Relaxed structures from a DFT study of interstitial H near the interface of HfO2 on In-terminated InP(001)

They can include metastable forms and reference structures, such as a clean host or a free molecule. Learned potentials proposed many of the starting structures, and made any amorphous part.

A periodic cell (H3Hf40In48O91P40, charge +1), relaxed in HSE06:
222
Lattice="11.8136 0 0 0 11.8136 0 -0.8021 0.7051 27.9106" pbc="T T T"
In 9.159 5.586 0.173
O 1.316 1.629 0.27
In 11.78 8.795 0.292
In 5.354 9.356 0.275
In 8.703 0.605 0.699
In 11.681 3.266 0.807
In 2.759 0.175 1.165
P 7.198 4.526 1.539
P 4.119 7.607 1.63
P 1.47 4.927 1.742
P 10.119 7.467 1.663
P 7.21 10.591 1.655
P 4.364 1.931 1.878
P 1.108 10.374 2.01
P 10.187 1.835 2.234
In 5.723 6.113 3.018
In 8.625 9.008 3.141
In 5.777 0.247 3.268
In 2.742 3.368 3.291
In 11.645 6.128 3.269
In 2.757 8.952 3.347
In 8.497 3.304 3.412
In 11.594 0.15 3.513
P 7.129 7.565 4.619
P 1.33 1.741 4.739
P 4.295 4.759 4.713
P 4.234 10.564 4.69
P 7.144 1.699 4.827
P 10.102 4.719 4.772
P 1.236 7.578 4.82
P 10.024 10.45 4.76
In 2.756 0.222 6.216
In 5.643 3.211 6.233
In 11.568 3.158 6.203
In 2.757 6.123 6.244
In 8.591 6.162 6.221
In 5.684 9.043 6.166
In 8.622 0.172 6.251
In 11.561 9.061 6.262
P 10.119 1.647 7.688
P 4.18 1.725 7.691
P 1.225 4.65 7.66
P 7.132 4.661 7.706
P 4.2 7.621 7.705
P 10.074 7.596 7.706
P 7.148 10.491 7.682
P 1.236 10.571 7.68
In 8.615 3.133 9.135
In 5.664 12.01 9.089
In 2.668 3.187 9.155
In -0.258 6.109 9.159
In 5.636 6.118 9.203
In 8.618 9.039 9.209
In 2.67 9.067 9.175
In -0.247 11.99 9.222
P 7.136 1.625 10.584
P 1.204 1.733 10.642
P 10.083 4.609 10.597
P 4.176 10.58 10.567
P 4.075 4.687 10.662
P 1.172 7.599 10.657
P 7.145 7.559 10.67
P 10.136 10.442 10.707
In 5.576 3.103 11.958
In 5.627 9.092 12.028
In 2.709 12.057 12.03
In -0.215 3.259 12.139
In 8.61 6.015 12.124
In 8.591 11.92 12.067
In 2.555 6.139 12.218
In -0.295 8.919 12.32
P 10.037 1.693 13.444
P 7.015 4.526 13.449
P 4.136 7.721 13.534
P 1.334 10.56 13.516
P 4.194 1.669 13.575
P 7.082 10.493 13.571
P 0.996 4.787 13.77
P 10.012 7.337 13.755
In 2.864 3.442 14.747
In 11.371 11.862 14.724
In 8.331 2.892 14.848
In 5.621 6.127 14.798
In 8.416 8.881 15.012
In 5.79 12.106 15.039
In 2.993 9.398 15.072
O 10.196 10.183 15.189
O 3.993 5.086 15.627
In 10.997 6.009 15.809
O 7.2 1.513 15.934
O 9.484 4.314 15.907
O 7.074 7.165 15.902
O 4.477 10.666 16.007
H 2.182 8.927 16.51
O 2.505 3.075 16.794
O -0.419 7.932 16.766
O -0.22 11.832 16.785
Hf 10.701 9.864 17.073
O 0.916 5.635 17.159
O 8.595 9.053 17.163
Hf 3.077 5.1 17.437
O 5.032 1.162 17.653
O 6.967 3.625 17.729
Hf 8.898 4.092 17.802
O 6.789 11.248 17.8
O 9.083 2.052 17.93
O 2.958 7.1 17.884
Hf 7.161 7.416 17.882
O -0.044 2.8 18.008
O 10.239 5.752 17.953
Hf 4.809 10.866 17.953
Hf 7.072 1.526 18.158
Hf 3.359 2.021 18.262
Hf 0.944 7.544 18.263
O 5.782 8.821 18.262
O 0.589 9.543 18.349
O 9.727 11.125 18.334
Hf 10.891 1.074 18.411
O 4.353 3.868 18.375
O 5.458 6.333 18.422
O 2.903 11.787 18.444
Hf 0.038 4.536 18.83
O 7.823 5.608 18.943
Hf 8.075 10.193 19.041
O 2.005 4.832 19.233
Hf 4.217 7.676 19.436
O 8.478 7.985 19.408
Hf 5.955 4.56 19.454
O 9.894 4.137 19.621
O 3.961 9.786 19.556
Hf 1.843 10.44 19.701
O 0.409 11.881 19.653
O 6.269 2.584 19.868
O -0.244 6.86 19.913
O 7.683 12.272 19.909
Hf 9.481 6.326 20.02
O 2.112 8.193 19.979
O 3.043 2.468 20.186
O 4.102 5.611 20.542
O 10.367 1.484 20.554
O 6.774 9.813 20.649
O 9.465 10.151 20.628
O 4.969 12.108 20.722
O 0.269 4.058 20.826
Hf 2.278 4.286 21.189
Hf 10.925 11.464 21.292
Hf 6.721 1.388 21.415
O 4.827 7.995 21.394
O 0.514 9.889 21.388
Hf 10.208 3.286 21.491
O 6.453 4.987 21.501
Hf 4.948 10.213 21.453
O 2.794 11.085 21.533
O 9.259 5.2 21.738
Hf 0.959 7.791 21.741
Hf 3.334 1.25 21.79
O 8.205 2.726 22.089
Hf 8.192 9.881 22.143
Hf 4.975 6.13 22.336
O 1.922 2.663 22.351
O 1.788 5.974 22.388
O 8.21 7.957 22.51
O 4.955 2.089 22.562
O 6.703 11.386 22.639
O 0.4 12.249 22.673
O 9.665 11.165 22.893
O -0.478 7.715 22.988
O 2.269 8.754 23.014
O 3.859 4.528 23.109
Hf 7.816 4.585 23.165
O 11.126 3.361 23.314
Hf 1.592 10.67 23.308
O 4.596 10.176 23.443
O 2.713 0.764 23.806
O 6.502 6.068 23.858
Hf 0.71 2.037 23.956
O 4.012 6.797 24.128
O 6.479 3.289 24.321
O 9.058 5.894 24.32
O 8.027 9.802 24.28
Hf 4.538 2.994 24.407
Hf 2.194 5.657 24.414
O -0.076 10.005 24.398
Hf 8.043 7.707 24.48
Hf 6.238 10.834 24.634
O 8.876 3.394 24.683
O 2.093 3.578 24.707
O 10.81 0.852 24.838
O 0.15 5.863 24.846
O 5.98 8.469 24.799
Hf 3.703 8.793 24.793
Hf -0.127 8.007 24.948
Hf 9.845 10.753 24.87
O 5.253 0.914 25.002
Hf 10.394 4.621 25.18
O 2.444 10.365 25.155
O 1.946 7.569 25.284
O 7.907 11.978 25.304
O 9.78 8.524 25.421
Hf 7.66 2.1 25.571
Hf 5.482 6.549 25.702
Hf 3.396 12.084 25.803
O -0.162 3.169 25.929
O 1.385 1.184 25.976
O 4.901 4.638 25.964
O 4.81 10.424 26.122
O 3.667 2.388 26.389
O 7.335 6.852 26.406
O 4.145 7.736 26.642
Hf -0.687 1.174 26.717
Hf 1.803 3.248 26.685
O 2.197 5.2 26.741
O 10.462 11.062 26.908
O 9.239 1.843 27.021
H 7.461 9.231 27.047
O 0.268 8.201 27.105
O 9.832 5.033 27.179
O 6.666 2.418 27.307
H 7.588 9.909 27.337
In 2.074 7.168 27.512
In 5.032 3.589 27.82
O 3.191 11.637 27.796

A periodic cell (H3Hf40In48O91P40, net moment 1 μB), relaxed in HSE06:
222
Lattice="11.8136 0 0 0 11.8136 0 -0.8021 0.7051 27.9106" pbc="T T T"
In 9.198 5.571 0.131
H 9.491 10.474 0.148
O 1.346 1.638 0.213
In 11.702 8.832 0.245
In 5.287 9.349 0.261
In 8.744 0.171 0.614
In 11.558 3.139 0.765
In 2.73 0.159 1.163
P 7.258 4.419 1.431
P 10.056 7.48 1.643
P 3.933 7.655 1.559
P 1.349 4.814 1.743
P 6.934 10.557 1.811
P 4.312 1.925 1.901
P 1.039 10.38 1.999
P 10.033 1.689 2.141
In 4.992 5.419 2.284
In 8.502 9.003 3.076
In 11.546 6.07 3.237
In 2.599 3.276 3.343
In 5.581 0.209 3.365
In 8.439 3.193 3.363
In 2.626 8.935 3.359
In 11.472 0.121 3.481
H 6.308 6.785 4.173
P 4.194 4.726 4.717
P 1.203 1.663 4.783
P 7.048 1.666 4.838
P 9.999 4.657 4.756
P 1.125 7.526 4.815
P 9.925 10.401 4.753
P 4.079 10.506 4.784
P 7.185 7.666 4.851
In 11.476 3.134 6.209
In 5.555 3.187 6.222
In 2.668 6.092 6.232
In 8.547 11.962 6.239
In 2.63 0.181 6.279
In 8.575 6.072 6.308
In 11.469 9.027 6.25
In 5.568 9.073 6.279
P 10.037 1.619 7.702
P 4.102 1.701 7.702
P 1.145 4.624 7.669
P 7.041 4.615 7.739
P 4.103 7.575 7.737
P 10.028 7.566 7.747
P 1.125 10.521 7.721
P 7.091 10.501 7.731
In 5.596 12.016 9.111
In 8.546 3.103 9.152
In 2.603 3.173 9.155
In 5.566 6.095 9.225
In 11.513 6.087 9.185
In 2.594 9.042 9.197
In 8.559 9.02 9.225
In 11.486 11.974 9.24
P 7.072 1.613 10.614
P 1.147 1.716 10.647
P 10.024 4.589 10.601
P 4.118 10.561 10.571
P 4.007 4.666 10.682
P 7.084 7.542 10.681
P 1.12 7.576 10.688
P 10.073 10.423 10.728
In 5.522 3.099 11.976
In 5.579 9.09 12.034
In 2.666 12.049 12.028
In -0.262 3.252 12.136
In 8.571 6.012 12.122
In 8.535 11.906 12.078
In 2.514 6.131 12.242
In -0.339 8.915 12.331
P 9.996 1.686 13.429
P 6.98 4.524 13.444
P 4.1 7.715 13.546
P 1.306 10.548 13.515
P 4.147 1.655 13.584
P 7.033 10.488 13.582
P 9.979 7.333 13.749
P 0.951 4.771 13.779
In 2.828 3.437 14.749
In 11.35 11.872 14.699
In 8.311 2.904 14.837
In 5.613 6.138 14.793
In 8.402 8.892 15.002
In 2.974 9.403 15.078
In 5.764 12.12 15.052
O 10.181 10.191 15.168
O 3.985 5.076 15.591
In 11.008 6.014 15.786
O 7.202 1.512 15.913
O 9.481 4.317 15.872
O 7.073 7.179 15.882
O 4.47 10.651 16.007
H 2.159 8.94 16.515
O -0.397 7.947 16.726
O 2.512 3.082 16.797
O -0.207 11.837 16.752
Hf 10.714 9.872 17.049
O 0.952 5.657 17.128
O 8.612 9.056 17.148
Hf 3.113 5.116 17.423
O 5.057 1.165 17.606
O 6.999 3.634 17.701
Hf 8.93 4.093 17.776
O 2.997 7.116 17.849
O 6.811 11.253 17.781
O 9.098 2.052 17.901
O 10.262 5.756 17.897
Hf 7.189 7.422 17.865
Hf 4.833 10.871 17.946
O -0.067 2.832 17.952
Hf 7.092 1.534 18.142
Hf 3.396 2.032 18.245
Hf 0.978 7.563 18.218
O 4.392 3.876 18.342
O 5.813 8.825 18.256
O 0.599 9.557 18.325
O 9.749 11.134 18.312
Hf 10.911 1.09 18.381
O 5.482 6.337 18.385
O 2.932 11.8 18.42
Hf 0.07 4.559 18.796
O 7.854 5.617 18.915
Hf 8.098 10.202 19.029
O 2.042 4.844 19.2
Hf 5.988 4.575 19.436
Hf 4.247 7.682 19.417
O 8.504 7.992 19.391
O 3.981 9.792 19.531
O 9.926 4.168 19.597
O 0.438 11.901 19.609
Hf 1.866 10.455 19.672
O 6.289 2.596 19.838
O -0.212 6.854 19.854
O 2.137 8.2 19.937
O 7.711 12.287 19.885
Hf 9.516 6.336 19.996
O 3.083 2.481 20.159
O 10.397 1.502 20.511
O 4.145 5.628 20.509
O 6.795 9.831 20.629
O 9.485 10.159 20.608
O 5.002 12.124 20.687
O 0.313 4.064 20.779
Hf 2.319 4.308 21.159
O 0.549 9.908 21.339
Hf 10.955 11.482 21.256
Hf 6.759 1.417 21.401
O 4.848 8.011 21.37
Hf 4.968 10.228 21.43
Hf 10.244 3.304 21.465
O 6.496 5.014 21.471
O 2.833 11.103 21.493
O 9.307 5.232 21.718
Hf 1.006 7.806 21.712
Hf 3.388 1.271 21.772
O 8.24 2.758 22.036
Hf 8.205 9.911 22.129
O 1.984 2.693 22.321
Hf 5.016 6.143 22.324
O 1.835 5.989 22.351
O 5.012 2.12 22.534
O 8.2 7.993 22.508
O 6.726 11.425 22.608
O 0.435 12.274 22.613
O 9.684 11.201 22.846
O -0.458 7.733 22.922
O 2.306 8.768 22.97
O 3.93 4.544 23.077
O -0.602 3.395 23.239
Hf 7.866 4.624 23.153
Hf 1.626 10.692 23.261
O 4.641 10.187 23.419
O 2.724 0.757 23.751
O 6.523 6.067 23.847
Hf 0.77 2.071 23.911
O 4.033 6.807 24.122
O 6.576 3.278 24.347
O 9.093 5.954 24.311
O 8.026 9.857 24.269
O -0.049 10.026 24.309
Hf 4.628 3.021 24.415
Hf 2.231 5.679 24.397
Hf 8.043 7.755 24.483
O 8.979 3.454 24.563
Hf 6.247 10.911 24.612
O 2.207 3.599 24.685
O 10.849 0.907 24.752
O 0.192 5.909 24.776
O 5.991 8.462 24.782
Hf 3.748 8.808 24.783
Hf 9.882 10.803 24.817
O 5.205 0.915 24.926
Hf -0.122 8.045 24.891
Hf 10.454 4.668 25.149
O 2.474 10.377 25.113
O 7.967 12.049 25.246
O 1.959 7.623 25.26
O 9.793 8.592 25.364
Hf 7.861 2.155 25.603
Hf 5.503 6.548 25.708
O -0.054 3.222 25.834
Hf 3.395 12.1 25.773
O 1.443 1.235 25.907
O 4.974 4.616 25.962
O 4.843 10.448 26.111
O 3.725 2.399 26.412
O 7.358 6.874 26.386
Hf -0.603 1.209 26.639
O 4.172 7.754 26.631
Hf 1.859 3.291 26.666
O 2.196 5.258 26.677
O 10.669 11.08 26.771
O 9.427 2.036 26.958
O 9.877 5.045 27.116
O 0.167 8.193 27.053
O 6.746 2.196 27.281
In 2 7.221 27.449
In 5.164 3.439 27.8
O 3.132 11.638 27.751

A periodic cell (H3Hf40In48O91P40, net moment 1 μB), relaxed in HSE06:
222
Lattice="11.8136 0 0 0 11.8136 0 -0.8021 0.7051 27.9106" pbc="T T T"
In 9.162 5.387 0.065
O 1.329 1.625 0.204
In 0.025 8.843 0.217
H 9.49 10.467 0.243
In 5.295 9.406 0.332
In 8.761 0.201 0.621
In 11.613 3.152 0.777
In 2.716 0.171 1.171
P 10.359 7.164 1.385
P 7.164 4.502 1.516
P 4.048 7.6 1.621
P 1.385 4.854 1.71
P 6.867 10.738 1.84
P 4.28 1.969 1.869
H 9.267 7.96 1.955
P 1.037 10.39 2.03
P 10.04 1.74 2.136
In 5.659 6.121 3.009
In 2.659 3.362 3.286
In 11.621 6.013 3.304
In 2.671 8.943 3.349
In 8.308 9.268 3.328
In 5.529 0.324 3.41
In 8.433 3.225 3.366
In 11.475 0.188 3.505
P 4.209 4.77 4.71
P 6.978 7.572 4.701
P 1.234 1.75 4.755
P 9.983 4.689 4.771
P 1.132 7.575 4.821
P 4.062 10.553 4.791
P 7.042 1.732 4.875
P 9.936 10.54 4.857
In 11.476 3.168 6.213
In 2.674 6.137 6.243
In 8.492 6.166 6.224
In 5.543 9.041 6.233
In 2.607 0.231 6.273
In 8.532 0.24 6.321
In 5.554 3.25 6.257
In 11.457 9.071 6.27
P 4.089 1.739 7.701
P 1.147 4.659 7.664
P 7.042 4.684 7.744
P 9.986 7.59 7.713
P 7.057 10.503 7.7
P 1.116 10.568 7.731
P 10.039 1.698 7.751
P 4.076 7.615 7.766
In 5.579 12.028 9.094
In 2.59 3.202 9.162
In 8.529 3.171 9.172
In 5.548 6.132 9.235
In 11.485 6.12 9.159
In 2.568 9.08 9.213
In 8.537 9.05 9.208
In 11.471 12.008 9.255
P 7.057 1.635 10.597
P 10.02 4.635 10.615
P 4.105 10.59 10.577
P 1.138 1.745 10.659
P 3.994 4.689 10.689
P 1.088 7.6 10.683
P 7.074 7.574 10.683
P 10.053 10.442 10.723
In 5.508 3.11 11.971
In 5.566 9.114 12.036
In 2.652 12.069 12.035
In -0.28 3.275 12.141
In 8.554 6.045 12.128
In 8.515 11.927 12.07
In 2.489 6.154 12.235
In 11.449 8.931 12.332
P 9.983 1.696 13.426
P 6.969 4.535 13.437
P 4.085 7.729 13.538
P 1.29 10.56 13.515
P 4.14 1.667 13.588
P 7.021 10.505 13.585
P 0.938 4.788 13.785
P 9.965 7.348 13.758
In 2.814 3.445 14.744
In 11.333 11.88 14.702
In 8.292 2.908 14.83
In 5.596 6.147 14.783
In 8.385 8.902 15.004
In 2.957 9.409 15.075
In 5.747 12.127 15.06
O 10.168 10.197 15.172
O 3.977 5.077 15.588
In 11.005 6.006 15.779
O 7.199 1.508 15.914
O 9.473 4.311 15.87
O 7.058 7.181 15.877
O 4.462 10.643 16.009
H 2.15 8.927 16.51
O -0.402 7.936 16.725
O 2.508 3.072 16.791
O -0.209 11.828 16.754
Hf 10.71 9.862 17.047
O 0.951 5.646 17.13
O 8.607 9.046 17.15
Hf 3.112 5.103 17.421
O 5.055 1.149 17.599
O 6.999 3.614 17.704
Hf 8.931 4.075 17.773
O 2.995 7.102 17.846
O 6.809 11.237 17.784
O 9.097 2.033 17.903
O -0.072 2.818 17.948
O 10.262 5.74 17.898
Hf 7.186 7.407 17.86
Hf 4.831 10.855 17.947
Hf 7.092 1.515 18.142
Hf 3.394 2.018 18.236
Hf 0.976 7.55 18.214
O 4.393 3.857 18.333
O 5.811 8.808 18.256
O 0.597 9.545 18.323
O 9.751 11.117 18.32
Hf 10.911 1.074 18.383
O 5.481 6.318 18.381
O 2.933 11.786 18.423
Hf 0.069 4.544 18.793
O 7.854 5.599 18.908
Hf 8.098 10.184 19.033
O 2.042 4.816 19.196
Hf 5.989 4.551 19.426
Hf 4.247 7.666 19.411
O 8.502 7.973 19.39
O 3.982 9.775 19.533
O 9.926 4.148 19.593
O 0.44 11.886 19.612
Hf 1.866 10.437 19.67
O 6.284 2.569 19.837
O -0.212 6.836 19.852
O 2.137 8.184 19.931
O 7.712 12.262 19.888
Hf 9.514 6.317 19.991
O 3.09 2.461 20.155
O 10.396 1.481 20.513
O 4.141 5.605 20.5
O 6.796 9.808 20.634
O 9.484 10.134 20.612
O 5.004 12.096 20.689
O 0.31 4.043 20.777
Hf 2.319 4.281 21.152
O 0.547 9.885 21.336
Hf 10.954 11.459 21.254
Hf 6.756 1.387 21.4
O 4.852 7.988 21.364
Hf 4.971 10.202 21.438
Hf 10.241 3.284 21.458
O 6.494 4.986 21.459
O 2.834 11.08 21.494
O 9.303 5.208 21.712
Hf 1.009 7.785 21.706
Hf 3.384 1.246 21.766
O 8.236 2.733 22.024
Hf 8.207 9.886 22.135
O 1.978 2.666 22.314
O 1.838 5.965 22.342
Hf 5.015 6.117 22.308
O 5.006 2.087 22.537
O 8.21 7.967 22.513
O 6.725 11.391 22.622
O 0.438 12.247 22.611
O 9.684 11.179 22.848
O -0.444 7.704 22.927
O 2.314 8.75 22.957
O 3.924 4.519 23.072
Hf 7.854 4.591 23.143
O -0.606 3.379 23.244
Hf 1.629 10.666 23.259
O 4.64 10.158 23.429
O 2.727 0.736 23.755
O 6.524 6.05 23.831
Hf 0.775 2.037 23.912
O 4.05 6.786 24.099
O 6.554 3.266 24.336
O 9.092 5.907 24.302
O 8.047 9.823 24.28
O -0.046 9.995 24.306
Hf 4.611 2.98 24.413
Hf 2.242 5.648 24.377
O 8.958 3.4 24.547
Hf 8.064 7.719 24.487
Hf 6.252 10.862 24.634
O 10.85 0.876 24.743
O 2.218 3.562 24.679
O 0.2 5.871 24.778
O 6.003 8.456 24.807
Hf 3.744 8.779 24.784
Hf 9.895 10.769 24.815
O 5.212 0.884 24.941
Hf -0.092 8.006 24.895
Hf 10.464 4.603 25.092
O 2.473 10.347 25.112
O 1.983 7.568 25.219
O 7.944 12.014 25.269
O 9.82 8.539 25.376
Hf 7.823 2.129 25.599
Hf 5.499 6.514 25.684
O -0.045 3.176 25.812
Hf 3.393 12.067 25.782
O 1.441 1.199 25.908
O 4.965 4.594 25.971
O 4.838 10.426 26.151
O 3.724 2.364 26.411
O 7.354 6.808 26.363
Hf -0.619 1.194 26.631
O 4.153 7.697 26.619
Hf 1.865 3.255 26.658
O 2.214 5.215 26.683
O 10.669 11.061 26.766
O 9.395 1.97 26.944
O 0.328 8.23 27.032
O 9.864 4.91 27.075
O 6.751 2.278 27.302
In 2.098 7.17 27.465
In 5.129 3.463 27.823
O 3.087 11.615 27.761

A periodic cell (H3Hf40In48O91P40, charge -1), relaxed in HSE06:
222
Lattice="11.8136 0 0 0 11.8136 0 -0.8021 0.7051 27.9106" pbc="T T T"
O 1.324 1.618 0.245
In 9.1 5.572 0.246
In 11.641 8.87 0.293
In 5.282 9.317 0.291
In 8.726 11.582 0.36
In 11.536 3.116 0.884
H 9.995 10.424 1.026
In 2.727 0.149 1.177
P 7.135 4.465 1.555
P 4.021 7.55 1.645
P 1.352 4.813 1.731
P 10.068 7.434 1.696
P 4.33 1.897 1.903
P 6.929 10.482 1.852
P 9.897 1.583 1.977
P 1.069 10.354 2.027
In 5.635 6.045 3.01
In 8.507 8.959 3.13
In 8.474 3.133 3.325
In 2.654 3.294 3.287
In 11.567 6.043 3.264
In 11.41 0.144 3.382
In 5.622 0.197 3.366
In 2.67 8.905 3.352
P 7.052 7.472 4.64
P 1.207 1.658 4.705
P 10.013 4.606 4.744
P 4.208 4.694 4.718
P 9.949 10.397 4.74
P 1.153 7.51 4.822
P 4.106 10.489 4.776
P 7.073 1.651 4.851
In 2.618 0.168 6.221
In 11.501 3.094 6.182
In 5.576 3.162 6.231
In 2.687 6.071 6.238
In 8.518 6.061 6.198
In 5.62 8.972 6.168
In 11.475 9.013 6.233
In 8.56 11.923 6.233
P 10.054 1.591 7.694
P 4.094 1.669 7.68
P 1.158 4.59 7.657
P 7.062 4.6 7.73
P 10.003 7.523 7.685
P 4.134 7.559 7.722
P 7.088 10.434 7.684
P 1.138 10.504 7.705
In 2.613 3.144 9.149
In 8.562 3.08 9.137
In 11.501 6.065 9.142
In 5.6 11.966 9.065
In 5.581 6.071 9.214
In 2.613 9.022 9.173
In 8.568 8.983 9.191
In 11.498 11.946 9.231
P 7.073 1.575 10.583
P 1.157 1.689 10.647
P 10.038 4.567 10.595
P 4.129 10.538 10.565
P 4.02 4.639 10.675
P 1.122 7.549 10.659
P 7.1 7.518 10.676
P 10.077 10.389 10.712
In 5.534 3.064 11.966
In 5.596 9.068 12.027
In 2.68 12.028 12.03
In -0.25 3.229 12.136
In 8.584 5.987 12.122
In 8.538 11.878 12.061
In 2.518 6.108 12.225
In -0.327 8.887 12.316
P 9.999 1.658 13.421
P 6.989 4.494 13.44
P 4.109 7.694 13.535
P 1.317 10.522 13.513
P 4.159 1.636 13.595
P 7.042 10.467 13.586
P 0.966 4.749 13.781
P 9.991 7.311 13.753
In 11.354 11.844 14.697
In 8.317 2.872 14.843
In 2.847 3.428 14.771
In 5.622 6.116 14.788
In 8.414 8.872 15.014
In 2.996 9.386 15.082
In 5.776 12.098 15.071
O 10.189 10.168 15.181
O 4.002 5.066 15.612
In 11.022 6.003 15.802
O 7.208 1.492 15.932
O 9.48 4.288 15.872
O 7.071 7.159 15.889
O 4.482 10.636 16.03
H 2.165 8.9 16.5
O -0.388 7.934 16.746
O 2.536 3.074 16.817
O -0.204 11.821 16.751
O 0.973 5.65 17.139
Hf 10.727 9.859 17.065
O 8.619 9.037 17.156
Hf 3.138 5.114 17.454
O 5.073 1.154 17.64
O 7.005 3.609 17.733
Hf 8.937 4.071 17.78
O 6.824 11.242 17.813
O 9.105 2.031 17.914
O 10.275 5.73 17.885
O 3.013 7.112 17.877
Hf 7.186 7.407 17.876
O -0.058 2.819 17.955
Hf 4.846 10.857 17.978
Hf 7.101 1.516 18.188
Hf 0.993 7.551 18.24
Hf 3.41 2.021 18.273
O 5.819 8.814 18.267
O 0.626 9.546 18.331
O 9.765 11.114 18.334
Hf 10.923 1.076 18.389
O 4.408 3.867 18.375
O 5.484 6.326 18.42
O 2.946 11.789 18.437
Hf 0.082 4.545 18.804
O 7.863 5.602 18.913
Hf 8.107 10.175 19.058
O 2.052 4.835 19.215
O 8.504 7.971 19.399
Hf 6.003 4.566 19.469
Hf 4.253 7.68 19.461
O 9.933 4.162 19.598
O 3.995 9.785 19.559
O 0.456 11.888 19.607
Hf 1.886 10.441 19.697
O 6.302 2.589 19.881
O -0.211 6.839 19.854
O 7.716 12.277 19.928
Hf 9.528 6.317 19.996
O 2.145 8.186 19.965
O 3.084 2.474 20.18
O 10.403 1.489 20.505
O 4.137 5.632 20.547
O 6.799 9.805 20.639
O 9.481 10.126 20.623
O 5.005 12.123 20.71
O 0.316 4.061 20.785
Hf 2.315 4.307 21.187
Hf 10.96 11.464 21.247
O 0.553 9.895 21.343
O 4.849 8.013 21.414
Hf 6.761 1.407 21.454
Hf 10.234 3.287 21.476
O 6.501 5.036 21.491
Hf 4.997 10.239 21.498
O 2.847 11.089 21.522
O 9.318 5.244 21.723
Hf 3.386 1.265 21.798
Hf 1.014 7.805 21.756
O 8.246 2.77 22.059
Hf 8.196 9.912 22.162
O 1.994 2.692 22.34
O 1.82 5.979 22.39
Hf 5.011 6.147 22.367
O 5.008 2.104 22.567
O 8.177 8.007 22.571
O 6.687 11.377 22.609
O 0.445 12.269 22.594
O 9.703 11.181 22.827
O -0.437 7.733 22.976
O 2.309 8.771 22.995
O 3.924 4.543 23.112
O -0.616 3.34 23.22
Hf 7.878 4.66 23.177
Hf 1.618 10.693 23.282
O 4.669 10.188 23.489
O 2.719 0.752 23.774
Hf 0.749 2.064 23.918
O 6.517 6.077 23.878
O 4.021 6.814 24.162
O 6.554 3.331 24.309
O 9.089 5.985 24.347
O 8.029 9.879 24.321
O -0.066 10.037 24.32
Hf 4.617 3.04 24.445
Hf 2.2 5.696 24.446
O 8.972 3.513 24.625
Hf 8.032 7.777 24.551
O 2.141 3.616 24.705
Hf 6.284 10.963 24.729
O 10.903 0.896 24.755
Hf 3.749 8.829 24.832
Hf 9.872 10.845 24.807
O 0.157 5.923 24.866
O 5.999 8.445 24.859
O 8.026 12.235 24.859
O 5.212 0.932 24.983
Hf -0.126 8.075 24.953
O 2.438 10.383 25.133
Hf 10.396 4.73 25.299
O 1.949 7.628 25.304
O 9.789 8.593 25.416
Hf 7.806 2.197 25.58
Hf 5.488 6.551 25.749
Hf 3.378 12.099 25.802
O 1.43 1.245 25.938
O -0.122 3.234 25.889
O 4.96 4.612 25.986
O 4.769 10.423 26.126
O 3.686 2.406 26.42
O 7.345 6.836 26.442
Hf -0.624 1.203 26.661
Hf 1.821 3.286 26.685
O 2.198 5.252 26.707
O 4.154 7.753 26.68
O 10.595 11.084 26.771
O 9.345 1.867 26.927
H 7.269 11.192 26.875
O 0.195 8.247 27.115
O 9.791 5.039 27.237
O 6.714 2.247 27.267
In 1.999 7.201 27.515
In 5.147 3.433 27.829
O 3.122 11.611 27.777
